Computed values

wurtzite BeSe in P6₃mc, (112̄0)-plane biaxial strain: +1.5% / GFN1-xTB (tight binding) / energy relative to the unstrained cell 5.000 meV/atom / mean in-plane stress, positive in tension 3.058 GPa
MoSnO₄ in P2₁3, (001)-plane biaxial strain: -1.5% / DFT-PBEsol / energy relative to the unstrained cell 1.181 meV/atom / mean in-plane stress, positive in tension -0.841 GPa
NaScAg₂Cl₆ in R3, (0001)-plane biaxial strain: +0.75% / DFT (LDA) / energy relative to the unstrained cell 0.352 meV/atom / mean in-plane stress, positive in tension 0.343 GPa
Li2PtH6 in Fm-3m, +2.4% biaxial strain in the (001) plane / DFT-PBEsol / energy relative to the unstrained cell 1.747 meV/atom / mean in-plane stress, positive in tension 1.578 GPa
In₅AlAs₆ in P3m1, -1.5% [11̄00] uniaxial strain / DFT-PBEsol / energy relative to the unstrained cell 1.269 meV/atom / uniaxial stress, positive in tension -1.049 GPa
stannite Cu2HgGeS4 in I-42m, -1.5% uniaxial strain along [110] / MACE-MPA-0 (machine-learned potential) / energy relative to the unstrained cell 1.042 meV/atom / uniaxial stress, positive in tension -1.077 GPa
B₂AsSb in P4̄m2, +3% [100]/[001] shear strain / DFT-PBEsol / energy relative to the unstrained cell 5.271 meV/atom / shear stress 3.581 GPa
In₂SeS in Cm, +1% [010] uniaxial strain / MACE-MPA-0+D3(BJ) (machine-learned potential) / energy relative to the unstrained cell 0.432 meV/atom / uniaxial stress, positive in tension 0.552 GPa
SrCaAuSb in F4̄3m, -0.75% [100] uniaxial strain / r2SCAN+rVV10 / energy relative to the unstrained cell 0.295 meV/atom / uniaxial stress, positive in tension -0.407 GPa
K₄Cu₄SeS₃ in Imm2, (010)-plane biaxial strain: -2.4% / DFT-PBEsol / energy relative to the unstrained cell 13.30 meV/atom / mean in-plane stress, positive in tension -4.337 GPa
InAlN₂ in P3m1, (112̄0)-plane biaxial strain: -0.5% / OFR2 / energy relative to the unstrained cell 0.695 meV/atom / mean in-plane stress, positive in tension -1.597 GPa
chalcopyrite CuBS₂, (110)-plane biaxial strain: +2% / DFT-PBEsol / energy relative to the unstrained cell 8.937 meV/atom / mean in-plane stress, positive in tension 5.070 GPa